AgBi₂S₃Br (0 1 0) [P2₁/m], t_film = 10.0 Å by PBEsol → mean distance to the nearest neighbour 2.575 Å, distance between the film's outermost nuclei 8.817 Å, shortest distance between two atoms 2.384 Å